Calculated properties

| formula | space group | case | functional | average DOS within approximately ±0.4 eV of the Fermi level [states/eV per atom] | max. atomic spin moment ms [μ_B] |
|---|---|---|---|---|---|
| holmium polonide | I4/mmm | +3% biaxial strain in the (001) plane, other dimensions held | MS-PBEl | 1.034 | 3.346 |